crystal, symmetry, method, result
C5H5N3O, "P2_1/c, monoclinic", r2SCAN+rVV10, effective mass of holes in the b direction 5.2 m0; hole mass mh at 6 degrees from [101] 13 m0
Cs2VBr4F2, "C2/m, monoclinic", r2SCAN+U+rVV10, effective mass of holes in the b direction 1.0 m0; mh* (5° from a*) 4.0 m0; hole effective mass at 5 degrees from the crystallographic c direction 12 m0
Li2Ta2O3F6, "P3_121, trigonal", r²SCAN, hole effective mass in the ab plane 1.6 m0
LaMoN3, "Pm, monoclinic", r²SCAN, hole effective mass along [101] 0.66 m0; effective mass of holes in the b direction 0.70 m0; hole mass mh at 2 degrees from [10−1] 33 m0
Pb2(SeO4)F2, C2/c, r²SCAN, mh* (∥ c) 0.82 m0; effective mass of holes in the b direction 0.99 m0
KAgSeCl6, "P312, trigonal", r2SCAN+rVV10, hole effective mass in the ab plane 7.1 m0; mh* (∥ c) 9.2 m0
BiAsSe3, R3m, r2SCAN+rVV10, hole effective mass in the ab plane 0.46 m0; mh* (∥ c) 0.57 m0
ordered K0.5Li0.5Br, "Cmcm, orthorhombic", r2SCAN+rVV10, mh* (∥ c) 0.51 m0; effective mass of holes in the b direction 8.8 m0; effective hole mass parallel to a 34 m0
C8H10Cl2O4Pb2, "P2_1/c, monoclinic", r2SCAN+rVV10, hole effective mass at 2 degrees from the crystallographic c direction 1.4 m0; effective mass of holes in the b direction 2.1 m0; mh* (2° from a*) 8.8 m0
Ag2SeBr8, "P-1, triclinic", r2SCAN+rVV10, m* of holes at 3° from the a-axis 0.90 m0; hole mass mh at 18 degrees from [011] 2.2 m0; hole mass mh at 8 degrees from [01−1] 5.5 m0
CsNa2NbO4, "I-42m, tetragonal", r²SCAN, hole effective mass in the ab plane 2.6 m0; mh* (∥ c) 4.8 m0
AgHg2I, R3m, r2SCAN+rVV10, hole effective mass in the ab plane 0.35 m0; mh* (∥ c) 0.11 m0
BaSrPdO3, C2/m, r²SCAN, effective mass of holes in the b direction 1.1 m0; mh* (∥ c) 2.8 m0
LiTlReBr6, "P-31c, trigonal", r2SCAN+rVV10, hole effective mass in the ab plane 3.1 m0; mh* (∥ c) 2.6 m0
CsMoF5, "C2/c, monoclinic", r2SCAN+U, hole effective mass at 2 degrees from the crystallographic c direction 35 m0
Rb2CdU2Te6, "C2/m, monoclinic", r2SCAN+rVV10, effective hole mass parallel to a 4.2 m0; effective mass of holes in the b direction 5.5 m0
RbCaP3O9, "P-6c2, hexagonal", r²SCAN, hole effective mass in the ab plane 14 m0; mh* (∥ c) 1.9 m0
Sr6Co3ScO12, "P1, triclinic", r2SCAN+U, m* of holes at 6° from the normal to (001) 5.8 m0; hole effective mass at 5° from the b axis 11 m0
SrMnInBr5, "C2/c, monoclinic", r2SCAN+U+rVV10, hole mass mh at 9 degrees from [101] 3.2 m0; effective mass of holes in the b direction 3.6 m0; hole mass mh at 3 degrees from [10−1] 24 m0
C4H6CdClN3O3S, P-1, r2SCAN+rVV10, hole effective mass at 2° from the b axis 1.4 m0; m* of holes at 8° from the a-axis 9.4 m0
C15H17N5O2, P-1, r2SCAN+rVV10, hole effective mass at 16° from the b axis 3.5 m0; m* of holes at 13° from the a-axis 24 m0
C13H9ClN2O2, "P2_1, monoclinic", r2SCAN+rVV10, effective mass of holes in the b direction 3.6 m0; effective hole mass parallel to a 7.1 m0
C17H13BrClNO, "P-1, triclinic", r2SCAN+rVV10, m* of holes at 2° from the a-axis 3.4 m0; hole effective mass at 2° from the b axis 7.1 m0
zircon-type GdVO4, -, r²SCAN, hole effective mass in the ab plane 3.9 m0; mh* (∥ c) 7.9 m0
Th(HPO3)2, "P-3m1, trigonal", r2SCAN+rVV10, hole effective mass in the ab plane 2.4 m0; mh* (∥ c) 5.5 m0
BaLaON, R3m, r²SCAN, hole effective mass in the ab plane 1.1 m0; mh* (∥ c) 1.6 m0
Ba2CdTe3, "Pnma, orthorhombic", r2SCAN+rVV10, mh* (∥ c) 0.63 m0; effective hole mass parallel to a 0.89 m0; effective mass of holes in the b direction 2.1 m0
CsNaSe, "P4/nmm, tetragonal", r2SCAN+rVV10, hole effective mass in the ab plane 1.4 m0; mh* (∥ c) 3.4 m0
KAg3O2, "Ibam, orthorhombic", r²SCAN, effective hole mass parallel to a 0.58 m0; mh* (∥ c) 0.69 m0; effective mass of holes in the b direction 2.2 m0
Y2Au5F21, P2/c, r²SCAN, hole mass mh at 6 degrees from [10−1] 16 m0; effective mass of holes in the b direction 28 m0
Tl3AgCr4O14, "C2/c, monoclinic", r²SCAN, mh* (14° from a*) 11 m0; effective mass of holes in the b direction 12 m0; hole effective mass at 14 degrees from the crystallographic c direction 33 m0
CsAgBeF4, P21/m, r²SCAN, effective hole mass parallel to a 1.1 m0; effective mass of holes in the b direction 43 m0